DFT results

- rhombohedral CdCl2 (R-3m), freestanding sheet, 1 layer thick: rVV10 hole mass (harmonic mean over directions) 1.087 m_e
- monoclinic HfPtS2Te2 (Pm), freestanding sheet, 1 layer thick: rev-vdW-DF2 (remark: doubtful) work function 5.4 eV
- Li2Si (R-3m), As substituting for Si, 1 in 8: PBE (remark: doubtful: it includes the strain energy of another functional's geometry) substitution energy -1.0 eV
- monoclinic Sb4Te3Se3 (Cm), (010) surface plane, film 6.2 angstroms in thickness: LDA ionization energy 4.8 eV